Simulation summary

wurtzite-stannite MgCu2SiSe4, In on the Si site (In_Si), 1-in-4 replacement
functional: DFT (r2SCAN)
a: 7.967 angstrom
b-axis lattice constant: 6.867 angstrom
lattice parameter c: 6.575 angstrom
⟨d⟩ from the doped site to its 4 NNs: 2.570 angstrom
ΔV/V (per-atom volumes): 2.374 %

CrPt2Al4 (C2/m, #12), Si on the Al site (Si_Al) (11-fold site), 1-in-24 replacement
functional: MS-B86bl
remark: doubtful
total spin magnetic moment of the cell: 0.119 Bohr magnetons

Mg2Sc6O(111) (Fm-3m, #225), thickness t = 20.8 Å
functional: MVS
average DOS within approximately ±0.2 eV of the Fermi level: 0.872 states/eV per atom

Sc4IrBi2 (C2/c, #15), Cu on the Ir site (Cu_Ir), 1-in-4 replacement
functional: DFT (PBEsol)
substitution energy E_sub: 1.65 eV

TaO2(010) (P21/c, #14), thickness t = 4.8 Å
functional: optB88-vdW
ionization potential (IP): 4.96 eV

Zr6NO (P-31c, #163), B on the O site (B_O), 1-in-4 replacement
functional: DFT (PBEsol)
average DOS within approximately ±0.4 eV of the Fermi level: 0.796 states/eV per atom

Pb4SSeTe2 (R-3m, #166), neutral vacant Se site (Va_Se), relative to the pure elements, supercell of 32 atoms
functional: DFT (r2SCAN)
energy of formation: 2.62 eV

ZrFe6P4 (P-6m2, #187), neutral vacant Fe site (Va_Fe) (12-fold site), relative to the pure elements, supercell of 33 atoms
functional: SCAN
remark: doubtful: it includes the strain energy of another functional's geometry
energy of formation: 1.11 eV